First-principles data

formula  symmetry  case  functional  result
VSrF₆  R3̄m, #166  +2% biaxial strain in the (11-20) plane  r2SCAN  highest spin moment of any atom 0.832 μ_B; E(ε) − E(0) 0.523 meV per atom; mean in-plane stress (negative in compression) 1.016 GPa
ordered Ti₀.₅Hf₀.₅C  R3̄m, #166  on the lattice of TiVC2  PBEsol  calculated band gap 0.0 eV
Au₄Ti  I4/mmm, #139  -  PBEsol  bulk modulus K 151 GPa
BaH₂CdO₂Cl₂  P3m1, #156  -  HSE06  calculated band gap 4.4 eV